Computed values

(2×2)-O_hcp/Ru(0001) at θ_O = 0.25, Cl atom (bonded to Nb; one of 2 alike) of intact adsorbed NbCl5, adsorption density 0.99 nm⁻² by PBEsol ΔSCF on r²SCAN+rVV10 geometries (remark: not checked against measurements) -> core-level Cl 2p3/2 binding-energy shift (relative to Cl bonded to Nb in gaseous NbCl5, a mean over 5 such atoms, after adding the adsorbate-free surface's work function) -2.87 eV
bare Pt(111) surface, Cl atom (bonded to 3 Pt of the surface) of the adsorbed product of the step SiH2Cl2 → SiH2Cl* + Cl*, adsorption density 0.94 nm⁻² by r²SCAN ΔSCF on r²SCAN+rVV10 geometries (remark: not checked against measurements; the program warned about the relaxation's electronic state; the product may have lower forms) -> core-level Cl 2p3/2 binding-energy shift (relative to Cl bonded to Si in gaseous SiH2Cl2, after adding the adsorbate-free surface's work function) -2.26 eV, initial-state part of the Cl 2p3/2 shift (relative to Cl bonded to Si in gaseous SiH2Cl2, after adding the adsorbate-free surface's work function) 1.68 eV, final-state (screening) part of the Cl 2p3/2 shift (relative to Cl bonded to Si in gaseous SiH2Cl2, after adding the adsorbate-free surface's work function) -3.94 eV
amorphous HfO2 with 6.7 OH per nm², Cl atom (in Cl3Zr; bonded to Zr; one of 2 alike) of the adsorbed product of the step O-H* + ZrCl4 → O-ZrCl3* + HCl, coverage 0.84 per nm² by PBEsol ΔSCF on r²SCAN+rVV10 geometries (remark: not checked against measurements; one small patch, and a learned potential made the glass; the product may have lower forms) -> core-level Cl 2p3/2 binding-energy shift (relative to Cl bonded to Zr in gaseous ZrCl4) -2.96 eV
clean (110) surface of GaAs, Cl atom (bonded to Ti, and to Ga of the surface; one of 2 alike) of intact adsorbed TiCl4, adsorption density 0.74 nm⁻² by PBEsol ΔSCF on r²SCAN+rVV10 geometries (remark: not checked against measurements) -> core-level Cl 2p3/2 binding-energy shift (relative to Cl bonded to Ti in gaseous TiCl4) -2.32 eV